Simulation summary

Al_5 on clean tetragonal W₂N(001) (β-Mo₂N structure), lowest form found, unreacted with the surface | PBEsol (remark: the same calculation in r2SCAN+rVV10 missed its lab check; the surface is metastable, as it has a lower form) | binding energy per atom against isolated adatoms (positive if bound) 0.06 eV | energy to detach one atom as an isolated adatom 0.13 eV | energy per atom relative to the bulk metal -0.76 eV | binding energy per atom against free atoms (positive if bound) 4.57 eV | energy to split into adsorbed clusters of 3 and 2 atoms 0.48 eV
Cu_2 on O-terminated TiN(111), O filling every site of the next N layer, lowest form found, unreacted with the surface | PBEsol (remark: the same calculation in r2SCAN+rVV10 missed its lab check; an idealized termination) | binding energy per atom against isolated adatoms (positive if bound) -0.10 eV | energy to detach one atom as an isolated adatom -0.19 eV | energy per atom relative to the bulk metal 2.16 eV | binding energy per atom against free atoms (positive if bound) 1.91 eV
Al_4 cluster on monolayer MoS₂, lowest form found, unreacted with the surface | r2SCAN+rVV10 (remark: this method missed its lab check) | binding energy per atom against isolated adatoms (positive if bound) 0.65 eV | energy to detach one atom as an isolated adatom 1.38 eV | energy per atom relative to the bulk metal 1.56 eV | binding energy per atom against free atoms (positive if bound) 2.18 eV | energy to split into adsorbed clusters of 2 and 2 atoms 1.88 eV
Mo_5 cluster adsorbed on Mo(110), lowest form found, unreacted with the surface | r2SCAN+rVV10 (remark: this method missed its lab check) | binding energy per atom against isolated adatoms (positive if bound) 0.40 eV | energy to detach one atom as an isolated adatom 0.35 eV | energy per atom relative to the bulk metal 0.74 eV | binding energy per atom against free atoms (positive if bound) 5.25 eV | energy to split into adsorbed clusters of 3 and 2 atoms 0.79 eV